{"compound": "tetragonal Cs2HI", "space_group": "#127", "system": "+0.5% biaxial strain in the (001) plane", "method": "r²SCAN", "volume [Å³ per atom]": 43.4}
{"compound": "tetragonal Pb2MgSi2O7", "space_group": "#113", "system": "on the lattice of Ca2MgSi2O7", "method": "SevenNet-0 (machine-learned potential)", "shear modulus (Hill average) [GPa]": 37.16, "Young's modulus (Hill average) [GPa]": 99.22, "elastic constant C11 [GPa]": 146.6, "elastic constant C12 [GPa]": 75.36, "elastic constant C13 [GPa]": 75.67, "elastic constant C33 [GPa]": 155.4}
{"compound": "monoclinic Nb2PdS4", "space_group": "#12", "method": "HSE06", "computed band gap [eV]": 0.00}
{"compound": "trigonal TiSi3NbC5", "space_group": "#156", "system": "-0.5% uniaxial strain along [0001]", "method": "PBEsol", "volume [Å³ per atom]": 11.6}